DFT results

We ran AMSET without the carriers' screening of phonons (r2SCAN's bands fitted to HSE06's, with spin-orbit coupling) on Br1 F1 Tl1 in P4/mbm (temperature: 900, bands: hse06, carriers: holes, doping: 19) and found that its AMSET-calculated hole mobility μh at 900 K is 1 cm²/Vs, its hole drift mobility along the second-best axis at T = 900 K from AMSET is 1 cm²/Vs, its POP share of the total hole scattering rate at 900 K (pure crystal) is 94 %, its Fröhlich scattering rate for holes in the pristine material at 900 K is 1802.3 per ps, its hole mobility at p = 10¹⁹ cm⁻³ and 900 K (AMSET) is 1 cm²/Vs and its AMSET electrical conductivity at 900 K for a hole concentration of 10¹⁹ cm⁻³ is 1 S/cm. When chalcopyrite BeSnP2 is calculated with AMSET without the carriers' screening of phonons (r2SCAN's bands fitted to HSE06's, with spin-orbit coupling), the AMSET-calculated hole mobility μh at 900 K is 56 cm²/Vs, the maximum p-type power factor at 900 K from AMSET is 62.4 μW/(cm K²), the S (AMSET, p = 10¹⁹ cm⁻³, T = 900 K) is 462 μV K⁻¹, the peak p-type ZT at 900 K with an assumed lattice thermal conductivity is 1.85, the hole drift mobility along the second-best axis at T = 900 K from AMSET is 57 cm²/Vs and the Fröhlich scattering rate for holes in the pristine material at 900 K is 60.9 per ps. When P2 Se6 Sn1 in R3 is calculated with AMSET without the carriers' screening of phonons (r2SCAN's bands fitted to HSE06's, with spin-orbit coupling), the AMSET-calculated hole mobility μh at 900 K is 2 cm²/Vs, the maximum p-type power factor at 900 K from AMSET is 6.3 μW/(cm K²), the S (AMSET, p = 10¹⁹ cm⁻³, T = 900 K) is 549 μV K⁻¹, the peak p-type ZT at 900 K with an assumed lattice thermal conductivity is 0.49, the hole drift mobility along the second-best axis at T = 900 K from AMSET is 4 cm²/Vs and the Fröhlich scattering rate for holes in the pristine material at 900 K is 352.0 per ps. We ran AMSET without the carriers' screening of phonons (r2SCAN's bands fitted to HSE06's, with spin-orbit coupling) on Al2GeS in I-42d and found that its AMSET-calculated hole mobility μh at 900 K is 8 cm²/Vs, its maximum p-type power factor at 900 K from AMSET is 38.1 μW/(cm K²), its S (AMSET, p = 10¹⁹ cm⁻³, T = 900 K) is 600 μV K⁻¹, its peak p-type ZT at 900 K with an assumed lattice thermal conductivity is 1.68, its hole drift mobility along the second-best axis at T = 900 K from AMSET is 7 cm²/Vs and its Fröhlich scattering rate for holes in the pristine material at 900 K is 139.1 per ps.